First-principles data

1. LiTl2NbS4 [Fddd]: HSE06 with spin-orbit coupling offset of the lowest direct bandgap above the fundamental bandgap (HSE06 hybrid functional with spin–orbit interaction) 0.14 eV, spin–orbit lowering of the HSE06 gap Eg 0.09 eV
2. antipovite (Cu5O2(PO4)2): r²SCAN+U bulk elastic modulus 77 GPa